Simulation summary

* the aqueous cleavage of the Ge-Si bond of GeH2(OH)-SiH3 (a cluster model of SiGe) by water (helped by NH3), 3 further explicit waters, etchant at 1 mol/L, direct path with no adduct: r2SCAN-D4/SMD//B3LYP-D4 (remark: this method missed its lab check; the change with temperature is unreliable; ωB97M-V's barriers for Ge and SiGe are far above those from measured etch rates) log10 of the Eyring rate per bond in s⁻¹ (80 °C, 1 mol/L of etchant) -6.7
* TaSi2(10-12) slab with one Mo atom substituted at the Ta site 1.2 Å below its Si-terminated surface: rev-vdW-DF2 distance from Mo to the nearest Ta 3.09 Å
* tetragonal strontium titanium oxide, pair made of a fluorine substitutional on oxygen and a magnesium substitutional on titanium (FO–MgTi), charge 0, spin 1/2, on the O site with 4 Sr and 2 Ti at a mean 2.49 Å, about C1 symmetry, nucleus: Mg with 5 O at 1.99 to 2.04 Å and 1 F at 2.02 Å, part of the defect, 2.04 Å from the atom with the most spin: PBEsol on HSE06 geometries (remark: this charge is never the stable one; some of the distortion may be the host's own; the isotropic part lacks core polarization) isotropic ²⁵Mg hyperfine coupling a 1.59 MHz, axial ²⁵Mg hyperfine coupling b (A∥ = a + 2b) -0.15 MHz
* MnCl2(10-14) slab, reaction MnH* + Cl* → Mn vacancy + MnHCl(g) at a top Mn atom (originally bonded to 5 Cl), simulation cell with a 1.58 nm² cross-section parallel to the surface: r2SCAN+rVV10 (remark: not checked against measurements) desorption energy of the etch product 2.52 eV
* cobalt disilicide [Fm-3m], randomly distributed substitutional Ir on Co sites, c = 12.1/100 per lattice site, or 36% relative to Co sites only, static ions, directional average: r2SCAN + Kubo-Greenwood on PBEsol geometries (remark: a cell changed shape, which a film might not allow) residual resistivity 45.8 μΩ cm, residual resistivity per defect concentration 3.8 μΩ cm per % of sites
* ditungsten nitride [I41/amd], nickel substitutional on tungsten (NiW): RPBE on r2SCAN geometries (remark: not checked against measurements; the host's order may not be its lowest) solution energy (against bulk Ni and bulk W) -0.06 eV
* amorphous In-Ga-Zn oxide (In:Ga:Zn = 2:3:1), O atom (bonded to 2 In and 1 Ga; 3.00 Å from the defect) at an O vacancy holding two H (charge 0; as two H on metals; the missing O was bonded to 2 In and 2 Ga; nearest metals Ga at 2.2 Å, In at 2.3 Å, In at 2.4 Å, Ga at 2.5 Å and In at 3.4 Å): DFT (r2SCAN) (remark: such values missed their lab check; a learned potential made the glass) quadrupole coupling C_Q of ¹⁷O 6.40 MHz, field-gradient asymmetry η 0.48
* reaction Ti(N(CH3)2)2Cl2(g) + 6 SiH3Cl(g) → TiSi2(s) + 4 SiH2Cl2(g) + 2 CH3NCH2(g) + 6 H2(g): ωB97M-V with measured sublimation enthalpies and rev-vdW-DF2's formation energy of the solid (remark: this method missed its lab check) reaction enthalpy at 298 K 1.18 eV